DFT results

## the gas-phase dissociative ionization e⁻ + TaCl3(OMe) → TaCl2(OMe)⁺ + Cl + 2 e⁻
ωB97M-V//ωB97X-D3(BJ) results
remark: not checked against measurements
E_th (thermochemical, 0 K): 11.19 eV

## electron-induced loss of a singly charged oxygen cation from gas-phase MoO(OH)2 leaving neutral Mo(OH)2 and 2 free electrons
PBE0-D3(BJ)//ωB97X-D3(BJ) results
remark: not checked against measurements; a ground state's spin is unsure
E_th (thermochemical, 0 K): 20.34 eV

## the gas-phase dissociative ionization e⁻ + Ga(CH2tBu)Cl2 → Ga(CH2tBu)Cl⁺ + Cl + 2 e⁻
r2SCAN-D4//ωB97X-D3(BJ) results
remark: not checked against measurements
E_th (thermochemical, 0 K): 10.94 eV

## the gas-phase dissociative electron attachment e⁻ + tBuCl → CH3CClCH3⁻ + CH3, parent molecule: tert-butyl chloride
B2GP-PLYP-D3(BJ)//ωB97X-D3(BJ) results
remark: not checked against measurements
E_th (thermochemical, 0 K): 3.13 eV

## reaction Ru(CO)(PH3)(g) + e⁻ → Ru(PH3)⁻(g) + CO(g)
B2GP-PLYP-D3(BJ)//ωB97X-D3(BJ) results
remark: not checked against measurements; a ground state's spin is unsure
E_th (thermochemical, 0 K): 1.72 eV

## gas-phase dissociative ionization e⁻ + Mo(NtBu)F2 → MoF2 + NtBu⁺ (rearranged) + 2 e⁻
r2SCAN-D4//ωB97X-D3(BJ) results
remark: not checked against measurements
E_th (thermochemical, 0 K): 10.75 eV

## the gas-phase dissociative ionization e⁻ + HfCl2(NH2)2 → HfCl2(NH2) + NH2⁺ + 2 e⁻
r2SCAN-D4//ωB97X-D3(BJ) results
remark: not checked against measurements
E_th (thermochemical, 0 K): 15.51 eV

## gas-phase dissociative electron attachment e⁻ + GeH3(OMe) → GeH2(OMe)⁻ + H
ωB97M-V//ωB97X-D3(BJ) results
remark: not checked against measurements
E_th (thermochemical, 0 K): 1.62 eV

## the gas-phase dissociative electron attachment e⁻ + SiF(OH) → SiF + OH⁻
PBE0-D3(BJ)//ωB97X-D3(BJ) results
remark: not checked against measurements
E_th (thermochemical, 0 K): 3.74 eV

## gas-phase dissociative electron attachment e⁻ + MoCp(allyl)(CO) → Mo(allyl)(CO) + Cp⁻
r2SCAN-D4//ωB97X-D3(BJ) results
remark: not checked against measurements; a ground state's spin is unsure
E_th (thermochemical, 0 K): 2.61 eV

## the gas-phase dissociative ionization e⁻ + GaCl3(OMe2) → GaCl2(OMe2) + Cl⁺ + 2 e⁻
PBE0-D3(BJ)//ωB97X-D3(BJ) results
remark: not checked against measurements
E_th (thermochemical, 0 K): 17.33 eV

## the gas-phase dissociative electron attachment e⁻ + Se(SiMe3)Cl → Se(SiMe3)⁻ + Cl
B2GP-PLYP-D3(BJ)//ωB97X-D3(BJ) results
remark: not checked against measurements
E_th (thermochemical, 0 K): 0.16 eV

## the gas-phase dissociative electron attachment e⁻ + VO2(OH) → VO(OH)⁻ + O
ωB97M-V//ωB97X-D3(BJ) results
remark: not checked against measurements; unsure, as CCSD(T) disagrees
E_th (thermochemical, 0 K): 4.04 eV

## electron-induced loss of a singly charged sulfur cation from gas-phase IrS2 leaving neutral IrS and 2 free electrons
ωB97M-V//ωB97X-D3(BJ) results
remark: not checked against measurements; spin-contaminated
E_th (thermochemical, 0 K): 14.22 eV

## gas-phase dissociative ionization e⁻ + GaH2Me → GaH2 + CH3⁺ + 2 e⁻
PBE0-D3(BJ)//ωB97X-D3(BJ) results
remark: not checked against measurements
E_th (thermochemical, 0 K): 13.12 eV

## electron capture by gaseous Zn(OAc)2 with loss of OAc and rearrangement of the resulting Zn(OAc)⁻ ion
r2SCAN-D4//ωB97X-D3(BJ) results
remark: not checked against measurements
E_th (thermochemical, 0 K): 2.41 eV

## the gas-phase dissociative electron attachment e⁻ + InMe2(nBu) → InMe2⁻ + nBu
B2GP-PLYP-D3(BJ)//ωB97X-D3(BJ) results
remark: not checked against measurements
E_th (thermochemical, 0 K): 1.29 eV

## electron-impact fragmentation of CoH(CO)2 gas into the anion CoH(CO)⁻ and the cation CO⁺
B2GP-PLYP-D3(BJ)//ωB97X-D3(BJ) results
remark: not checked against measurements; the double hybrid and the other functionals disagree
E_th (thermochemical, 0 K): 14.59 eV

## the gas-phase dissociative ionization e⁻ + Si2H6 → SiH3⁺ + SiH3 + 2 e⁻
r2SCAN-D4//ωB97X-D3(BJ) results
remark: not checked against measurements
E_th (thermochemical, 0 K): 11.35 eV

## gas-phase dissociative electron attachment e⁻ + MoCl2(PMe3) → MoCl(PMe3)⁻ + Cl
PBE0-D3(BJ)//ωB97X-D3(BJ) results
remark: not checked against measurements
E_th (thermochemical, 0 K): 3.79 eV

## the gas-phase ion-pair formation e⁻ + NHBr → NBr⁺ + H⁻ + e⁻
ωB97M-V//ωB97X-D3(BJ) results
remark: not checked against measurements
E_th (thermochemical, 0 K): 13.14 eV

## gas-phase dissociative electron attachment e⁻ + Et2S → CH3CHSCH2CH3⁻ + H, parent molecule: diethyl sulfide
ωB97M-V//ωB97X-D3(BJ) results
remark: not checked against measurements
E_th (thermochemical, 0 K): 3.44 eV

## the gas-phase ion-pair formation e⁻ + InH2(iPr) → InH(iPr)⁺ + H⁻ + e⁻
CCSD(T)//ωB97X-D3(BJ) results
remark: not checked against measurements
E_th (thermochemical, 0 K): 8.32 eV

## gas-phase dissociative electron attachment e⁻ + GeH2(NCMe) → GeH(NCMe) + H⁻, NCMe: acetonitrile
ωB97M-V//ωB97X-D3(BJ) results
remark: not checked against measurements
E_th (thermochemical, 0 K): 2.17 eV

## gas-phase electron–H2CS collision process yielding the CH2⁺ fragment ion, a neutral S atom and 2 free electrons
B2GP-PLYP-D3(BJ)//ωB97X-D3(BJ) results
remark: not checked against measurements
E_th (thermochemical, 0 K): 15.72 eV

## gas-phase dissociative ionization e⁻ + La(tBu)Cl2 → LaCl2 + tBu⁺ + 2 e⁻
PBE0-D3(BJ)//ωB97X-D3(BJ) results
remark: not checked against measurements
E_th (thermochemical, 0 K): 9.14 eV

## gas-phase ion-pair formation e⁻ + SnMe3(O2CH) → SnMe3⁺ + O2CH⁻ + e⁻
PBE0-D3(BJ)//ωB97X-D3(BJ) results
remark: not checked against measurements
E_th (thermochemical, 0 K): 7.03 eV

## dissociation of an isolated GaH2(AsH3) molecule into GaH(AsH3) and H⁻ upon capture of a free electron
ωB97M-V//ωB97X-D3(BJ) results
remark: not checked against measurements
E_th (thermochemical, 0 K): 1.00 eV

## reaction TeO(OH)(g) + e⁻ → TeO⁻(g) + OH(g)
CCSD(T)//ωB97X-D3(BJ) results
remark: not checked against measurements
E_th (thermochemical, 0 K): 1.08 eV

## the gas-phase dissociative ionization e⁻ + GaMe2(StBu) → GaMe(StBu)⁺ + CH3 + 2 e⁻
PBE0-D3(BJ)//ωB97X-D3(BJ) results
remark: not checked against measurements
E_th (thermochemical, 0 K): 9.10 eV

## gas-phase ion-pair formation e⁻ + CH2NHMe → CH3NHCH⁺ + H⁻ + e⁻, parent molecule: methylaminomethyl radical
r2SCAN-D4//ωB97X-D3(BJ) results
remark: not checked against measurements
E_th (thermochemical, 0 K): 10.10 eV

## the gas-phase dissociative ionization e⁻ + NiCl2(NH3) → NiCl2⁺ + NH3 + 2 e⁻
ωB97M-V//ωB97X-D3(BJ) results
remark: not checked against measurements; a ground state's spin is unsure; spin-contaminated
E_th (thermochemical, 0 K): 12.57 eV